DFT results

DFT (PBE) predicts that triclinic Y2TaNbO8 (P1, #1) has a hole effective mass mh* harmonically averaged over directions of 1.875 mₑ, a shear modulus (VRH average) of 75.43 GPa, an isotropic Young's modulus in the Voigt–Reuss–Hill (VRH) scheme of 192.9 GPa, a highest Γ-point phonon frequency of the simulation cell of 746.9 1/cm and an enthalpy of mixing ΔH_mix from the P21 end members YNbO4 and YTaO4 of 0.770 meV atom⁻¹.
DFT (LDA) gives monoclinic ZrPtS2Se2 (Pm, #6) a hole effective mass mh* harmonically averaged over directions of 0.712 mₑ.
DFT (r2SCAN) gives triclinic Al2GaPAs2 (P1, #1) a hole effective mass mh* harmonically averaged over directions of 0.255 mₑ.
revPBE+D3(BJ) predicts that a sheet of BiSbSe3 (C2/m) (2 layers) has a hole effective mass mh* harmonically averaged over directions of 2.066 mₑ.